Simulation summary

LAK on r2SCAN geometries predicts that an O atom (bonded to 3 In; 3.08 Å from the defect) at interstitial H (charge -1; as H on metal; nearest metals In at 1.8 Å, Zn at 2.0 Å, Zn at 2.4 Å, Zn at 2.5 Å and In at 3.2 Å) in amorphous InGaZnO4 of low density (5.24 g/cm³) (remark: such values missed their lab check; a learned potential made the glass; usually not the lowest form at this charge) has an electric quadrupole coupling constant C_Q of the O-17 nucleus of 4.75 MHz.